Simulation summary

BaPtZn2Si (I4mm), lattice parameters set to BaPtZn2Ge values by DFT-r2SCAN → resistivity times mean free path, ρλ (along c) 16.70 10⁻¹⁶ Ω m²
Ca2CuSnN (P4/mmm) by DFT-r2SCAN → resistivity times mean free path, ρλ (along c) 21.44 10⁻¹⁶ Ω m²
ScAg5 (P4/mmm) by DFT-r2SCAN → resistivity times mean free path, ρλ (along c) 9.666 10⁻¹⁶ Ω m²
CaRu2GeAs (I4mm) by DFT-r2SCAN → resistivity times mean free path, ρλ (along c) 12.20 10⁻¹⁶ Ω m²
YW2Si2C (P4/mmm) by DFT-r2SCAN → resistivity times mean free path, ρλ (along c) 17.50 10⁻¹⁶ Ω m²
Sc3Rh2Ag (P4/mmm) by DFT-PBEsol → resistivity times mean free path, ρλ (along c) 11.35 10⁻¹⁶ Ω m², Poisson's ratio (Hill average) 0.346, longitudinal speed of sound in a polycrystal 4.950 km/s, transverse speed of sound in a polycrystal 2.399 km/s, elastic Debye temperature 310.6 K
CaTiGa (P4/nmm) by DFT-r2SCAN → resistivity times mean free path, ρλ (along c) 64.98 10⁻¹⁶ Ω m²
Cu2Ag (P4/nmm), lattice parameters set to Cu2Sn values by DFT-r2SCAN → resistivity times mean free path, ρλ (along c) 9.361 10⁻¹⁶ Ω m²
YAgCuSi2 (I-4m2) by DFT-r2SCAN → resistivity times mean free path, ρλ (along c) 19.95 10⁻¹⁶ Ω m²
BaSrAg (I4mm) by DFT-r2SCAN → resistivity times mean free path, ρλ (along c) 21.35 10⁻¹⁶ Ω m²
AuIn2Pd2Sb (R-3m) by DFT-PBEsol → resistivity times mean free path, ρλ (along c) 15.11 10⁻¹⁶ Ω m²
LaZrPt2Ge2 (P-3m1) by DFT-r2SCAN → resistivity times mean free path, ρλ (along c) 16.92 10⁻¹⁶ Ω m²
Sr2P (I41/amd) by DFT-PBEsol → resistivity times mean free path, ρλ (along c) 56.39 10⁻¹⁶ Ω m²
Y3PdAg2 (P4/mmm), on the lattice of Sc3PdAg2 by DFT-r2SCAN → resistivity times mean free path, ρλ (along c) 11.92 10⁻¹⁶ Ω m²
Mg2NbAg3 (P4/mmm), on the lattice of Mg2NbPd3 by DFT-PBEsol → resistivity times mean free path, ρλ (along c) 21.38 10⁻¹⁶ Ω m²
Y4MgAg (P4/mmm) by DFT-r2SCAN → resistivity times mean free path, ρλ (along c) 22.18 10⁻¹⁶ Ω m²
Al2AuZn3 (R-3m), lattice parameters set to Mg2AuZn3 values by DFT-PBEsol → resistivity times mean free path, ρλ (along c) 6.203 10⁻¹⁶ Ω m²
MgScCu2Ga2 (P-3m1) by DFT-r2SCAN → resistivity times mean free path, ρλ (along c) 8.360 10⁻¹⁶ Ω m²
TiAuZn4 (P6/mmm) by DFT-r2SCAN → resistivity times mean free path, ρλ (along c) 8.588 10⁻¹⁶ Ω m²
BaTa2P2 (I4/mmm) by DFT-r2SCAN → resistivity times mean free path, ρλ (along c) 31.42 10⁻¹⁶ Ω m²
AgCoB (P4/nmm), lattice parameters set to MgCoB values by DFT-PBEsol → resistivity times mean free path, ρλ (along c) 10.28 10⁻¹⁶ Ω m²
BaIr2Si2 (I4/mmm) by DFT-PBEsol → resistivity times mean free path, ρλ (along c) 18.61 10⁻¹⁶ Ω m²
Zn4RhNi (I4/mmm) by DFT-r2SCAN → resistivity times mean free path, ρλ (along c) 17.08 10⁻¹⁶ Ω m²
CaCu3Ge (P4mm) by DFT-r2SCAN → resistivity times mean free path, ρλ (along c) 7.577 10⁻¹⁶ Ω m²